Calculated properties

compound	symmetry	system	theory	remark	result
tetragonal Sn2Rh	I4/mcm, no. 140	biaxial ε_∥ = +2%, (110) plane	DFT-PBEsol	-	density of states within about 0.2 eV of the Fermi level 0.418 states/eV per atom; energy relative to the unstrained cell 9.763 meV/atom; mean in-plane stress, positive in tension 3.943 GPa
Sc2HfPd	P4/mmm	-	vdW-DF3-opt2	-	density of states within about 0.2 eV of the Fermi level 1.108 states/eV per atom; mean Fermi velocity 3.131 10⁵ m/s
cubic ZnIrBa2O6	Fm-3m, no. 225	6 GPa	AM05+U	not the ground state	density of states within about 0.2 eV of the Fermi level 0.547 states/eV per atom; spin polarisation near the Fermi level 16.87 %; largest spin moment on one atom 1.002 μB
trigonal Sc2LaNC2	P-3m1, no. 164	with the lattice vectors of LaSc2NO2	DFT-HSE06	-	density of states within about 0.2 eV of the Fermi level 0.705 states/eV per atom
tetragonal Ag2RuSc3	P4/mmm, no. 123	-	SCAN	-	density of states within about 0.2 eV of the Fermi level 0.589 states/eV per atom
In3Ga	Pm-3m	-	DFT-PBEsol	-	density of states within about 0.2 eV of the Fermi level 0.483 states/eV per atom; mean Fermi velocity 11.32 10⁵ m/s
tetragonal In4TaHf	P4/mmm, no. 123	biaxial ε_∥ = +2%, (001) plane	DFT-HSE06	-	density of states within about 0.2 eV of the Fermi level 0.447 states/eV per atom; energy relative to the unstrained cell 8.665 meV/atom; mean in-plane stress, positive in tension 2.927 GPa
tetragonal CaBa3N2O	P4/mmm, no. 123	-	DFT (LDA)	-	density of states within about 0.2 eV of the Fermi level 0.738 states/eV per atom